DFT results

a freestanding (110)-oriented monoclinic ZrO2 (P21/c) thin film with a thickness of 8 cation layers (after adsorption of 3 HF per 39 Å² on each of the two surfaces) was studied in r2SCAN+rVV10 (remark: not checked against measurements; sensitive to the arrangement of H; the k-mesh can miss a band edge), where its two-surface average ionization energy (IE) equals 8.04 eV, its χ (mean of both faces) equals 3.71 eV and its theoretical band gap (counting any surface states) equals 4.33 eV.